DFT results

Crystal  Case  Functional  Remark  Result
indium gallium oxide (amorphous, 1 In per 2 Ga)  O atom (bonded to 3 In; to 3 In and 1 Ga without the defect; 2.59 Å from the defect) at interstitial H (charge -1; as a hydroxyl; nearest metals Ga at 2.3 Å, In at 2.5 Å, In at 2.5 Å, In at 2.8 Å and Ga at 3.1 Å)  LAK on r2SCAN geometries  such values missed their lab check; a learned potential made the glass; metals trap two of the electrons, and in HSE06 such forms are almost never as stable as charge +1; includes a lasting rearrangement of the glass  ¹⁷O C_Q 4.43 MHz
indium zinc oxide (amorphous, 5 In per 1 Zn)  O atom (bonded to 3 In; 3.91 Å from the defect) (the higher in coupling of 2 such) at interstitial H (charge -1; as a hydroxyl; nearest metals In at 2.5 Å, In at 2.6 Å, In at 2.6 Å, In at 2.8 Å and In at 2.9 Å)  HSE06 on r2SCAN geometries  such values missed their lab check; a learned potential made the glass; it may ionize in a larger cell; metals trap two of the electrons, and in HSE06 such forms are almost never as stable as charge +1  ¹⁷O C_Q 5.80 MHz
amorphous InGaZnO4 of low density (4.75 g/cm³)  O atom (bonded to 1 In and 2 Ga; 3.42 Å from the defect) at an O vacancy (charge +2; the missing O was bonded to 1 In, 1 Ga and 2 Zn; nearest metals Zn at 1.9 Å, Ga at 2.2 Å, In at 2.6 Å, Zn at 2.7 Å and Zn at 3.0 Å)  LAK on r2SCAN geometries  such values missed their lab check; a learned potential made the glass; includes a lasting rearrangement of the glass  ¹⁷O C_Q 5.58 MHz
gallium zinc oxide (amorphous, 1 Ga per 1 Zn)  O atom (bonded to 1 Ga and 2 Zn; 2.89 Å from the defect) at an O vacancy with one H 2.5 Å away (charge -1; as H on metal; the missing O was bonded to 1 Ga and 2 Zn; the metals nearest to the vacant site are Ga at 1.6 Å, Zn at 1.7 Å, Zn at 2.2 Å, Ga at 2.9 Å and Ga at 3.3 Å)  r²SCAN  such values missed their lab check; a learned potential made the glass; metals trap two of the electrons; the sign means little, as η is near 1  ¹⁷O C_Q 5.19 MHz; electric field gradient asymmetry parameter 0.93
gallium zinc oxide (amorphous, 1 Ga per 5 Zn)  O atom (bonded to 4 Zn at 1.96 to 2.05 Å) (the higher in coupling of 2 such), defect-free, quenched sample 6  r2SCAN with semicore states  such values missed their lab check; a learned potential made the glass  ¹⁷O C_Q -2.00 MHz
amorphous In-Ga-Zn oxide (In:Ga:Zn = 3:2:1)  O atom (bonded to 1 In and 2 Ga; 3.97 Å from the defect) at interstitial H (charge +1; as a hydroxyl; nearest metals Ga at 2.5 Å, In at 2.7 Å, Zn at 2.8 Å, Ga at 3.1 Å and In at 3.1 Å)  HSE06 on r2SCAN geometries  such values missed their lab check; a learned potential made the glass; includes a lasting rearrangement of the glass  ¹⁷O C_Q 4.93 MHz
amorphous Ga2O3 (a-Ga2O3)  O atom (bonded to 3 Ga; 3.48 Å from the defect) at interstitial H (charge -1; as H on metal; nearest metals Ga at 1.5 Å, Ga at 2.2 Å, Ga at 2.7 Å, Ga at 2.8 Å and Ga at 2.9 Å)  LAK on r2SCAN geometries  such values missed their lab check; a learned potential made the glass; usually not the lowest form at this charge  ¹⁷O C_Q 5.04 MHz
amorphous In-Zn oxide (In:Zn = 1:3)  O atom (bonded to 2 In and 1 Zn; to 2 In and 2 Zn without the defect; 2.85 Å from the defect) at interstitial H (charge -1; as H on metal; nearest metals Zn at 1.6 Å, In at 1.9 Å, Zn at 2.4 Å, Zn at 3.1 Å and Zn at 3.4 Å)  LAK on r2SCAN geometries  such values missed their lab check; a learned potential made the glass; usually not the lowest form at this charge  ¹⁷O C_Q 2.93 MHz